First-principles data

At the PET-OMat-S (machine-learned potential) level, the (100) SrRhCoSi2 surface (I-4m2, No. 119) (6.0 Å thin film) shows a surface energy of 1.36 J m⁻².

At the HISS level, the (110) Hf2NbGa surface (P4/mmm, No. 123) (7.3 Å thin film) (remark: doubtful: it includes the strain energy of another functional's geometry) shows a surface energy of 2.03 J m⁻².

According to PET-OMAD-S (machine-learned potential), the (100) surface of BaIn3Bi (I4mm) (7.3 Å film) (remark: doubtful: the cells may differ in a second way, such as a distortion that only some of them made, so their differences needn't come from the stated change) has a surface energy of 0.43 J m⁻².

At the r²SCAN level, the (11-20) surface of ZnGeN2 (R3m) (8.0 Å film) shows a surface energy of 1.35 J m⁻².

According to HSEsol, the (11-20) ordered Ba0.75Ca0.25 surface (P-6m2, No. 187) (4.2 Å thin film) (remark: doubtful: it includes the strain energy of another functional's geometry) has a surface energy of 0.37 J m⁻².

At the r²SCAN level, the (001) Ba2NbO4 surface (I4/mmm, No. 139) (6.6 Å thin film) shows a surface energy of 0.45 J m⁻².

According to mBEEF, the (110) MnPtCuAl surface (F-43m, No. 216) (10.6 Å thin film) (remark: doubtful: it includes the strain energy of another functional's geometry) has a surface energy of 1.46 J m⁻².

According to r²SCAN, the (10-10) surface of Ti3Cu4Si2 (P-62m) (20.9 Å film) has a surface energy of 2.34 J m⁻².

According to GGA-PBEsol, the (11-20) InBP2 surface (P3m1, No. 156) (5.4 Å thin film) has a surface energy of 0.22 J m⁻².

According to PET-OMat-S (machine-learned potential), the (100) YbMn2Ge2 surface (I4/mmm, No. 139) (3.9 Å thin film) has a surface energy of 1.54 J m⁻².

At the SOGGA level, the (10-10) surface of Cu2SnBi (P-3m1) (7.3 Å film) (remark: doubtful: it includes the strain energy of another functional's geometry) shows a surface energy of 0.76 J m⁻².

According to WC, a (001)-oriented surface of GdBi (gadolinium bismuthide) (Fm-3m, No. 225) (15.7 Å thin film) (remark: doubtful: it includes the strain energy of another functional's geometry) has a surface energy of 0.58 J m⁻².

According to SevenNet-l3i5 (machine-learned potential), the (11-20) Cr4AlGeC2 surface (P-6m2, No. 187) (4.3 Å thin film) has a surface energy of 2.18 J m⁻².

At the MS-B86bl level, the (110) LaAgInGa surface (F-43m, No. 216) (5.0 Å thin film) (remark: doubtful: it includes the strain energy of another functional's geometry) shows a surface energy of 0.73 J m⁻².

According to PET-OMat-S (machine-learned potential), the (001) β-iron monoboride surface (4.0 Å thin film) has a surface energy of 2.80 J m⁻².

At the MACE-MPA-0 (machine-learned potential) level, the (101) Ti3Ru2Pt surface (P4/mmm, No. 123) (8.8 Å thin film) shows a surface energy of 2.29 J m⁻².